Computed values

the study of adsorption in HSE06+D4 (starting from r2SCAN's structures) gives the (001) surface of YAu3Ga [Pnma] an adsorption energy of H by HSE06+D4 of -0.22 eV, an adsorption energy of CO by HSE06+D4 of -0.86 eV and an adsorption energy of H less that of CO by HSE06+D4 of 0.64 eV. r2SCAN+rVV10 gives rhombohedral In2MgSe2S2 [#166] a computed band gap of 1.61 eV.